Calculated properties

[SevenNet-0 (machine-learned potential)] Li4ZnN2 in R-3m: Voigt–Reuss–Hill shear modulus = 39.20 GPa, VRH Young's modulus = 98.64 GPa, C11 = 115.2 GPa, C12 = 31.56 GPa, C13 = 31.56 GPa, C33 = 213.5 GPa
[DFT (PBEsol)] KAlSeTe in I212121, +1.2% uniaxial strain along [010]: ΔE vs. the undeformed cell = 0.525 meV atom⁻¹, applied uniaxial stress (σ > 0 for tension) = 0.442 GPa
[DFT-LDA] NiAl2 in Pnnm, on the lattice of NiSi2: computed energy band gap = 0.00 eV
[DFT (PBEsol)] Pt2CuAl in Pmmm (remark: without LO-TO splitting): highest phonon wavenumber at q = 0 (without LO–TO splitting) = 298 1/cm
[rMS-RPBEl] Sc3O4Br in P4/mmm: directional harmonic mean hole mass ⟨1/mh*⟩⁻¹ = 0.974 mₑ
[r2SCAN meta-GGA] vanadium diboride in R-3m: D_calc = 4.551 g/cm^3, average nearest-neighbor distance = 1.911 angstrom, a-axis lattice constant = 2.869 angstrom, unit cell dimension c = 11.14 angstrom, avg. NN distance at the V site (8 neighbors) = 2.238 angstrom [expt.: VB2 (hexagonal, P6/mmm): density = 5.1 g/cm³ (X-ray)]
[HSE06 hybrid DFT] CsMgTlF4 in I4mm: E_form = -2.89 eV per atom
[MACE-MPA-0 (machine-learned potential)] W6RhNi in Pm-3: Voigt–Reuss–Hill shear modulus = 105.3 GPa, VRH Young's modulus = 281.5 GPa, C11 = 466.8 GPa, C12 = 195.8 GPa, C44 = 88.96 GPa, VRH Poisson's ratio = 0.336
[HSE06 hybrid DFT] Cu2HgSiSTe2Se in Cm: directional harmonic mean hole mass ⟨1/mh*⟩⁻¹ = 0.242 mₑ, alloy formation enthalpy from the Cm parent compounds Cu2HgSiSSe3 and Cu2HgSiSTe3 = 12.04 meV atom⁻¹
[PET-OMat-S (machine-learned potential)] CaY2GeO6 in R-3: lowest ω_opt(Γ) (< 0 if imaginary) = 154.6 1/cm
[HSE06 hybrid DFT] MnFeCo2Ni6 in Pm (remark: doubtful: the cell isn't fully relaxed): computed energy band gap = 0.00 eV
[vdW-DF2] Li6NO5I in F-43m: electron effective mass m* = 0.76 mₑ
[GW (G0W0 from r2SCAN)] PdHgF6 in R-3: computed min. direct gap = 4.006 eV
[HSE06 hybrid DFT] cobalt disilicide in P4/mmm: net magnetization = 0.26 μB/atom
[DFT (PBEsol)] Mg4Nb2O9 in P63/m: computed min. direct gap = 3.982 eV
[r2SCAN+D3(BJ)] Ca2PbBr6 in C2/m, +2.4% biaxial strain in the (001) plane: a-axis lattice constant = 18.03 angstrom, b-axis length = 4.392 angstrom, unit cell dimension c = 7.904 angstrom, D_calc = 4.101 g/cm^3, average nearest-neighbor distance = 2.923 angstrom, distance from bromine to the closest atom in its first coordination shell = 2.903 angstrom